Calculated properties

| Crystal | System | Functional | Remark | Quadrupole coupling C_Q of ⁶⁷Zn [MHz] |
|---|---|---|---|---|
| amorphous gallium zinc oxide with an atomic Ga:Zn ratio of 1:2 | Zn atom (bonded to 4 O at 1.91 to 2.08 Å), defect-free, quenched sample 6 | HSE06 on r2SCAN geometries | such values missed their lab check; a learned potential made the glass | 22.8 |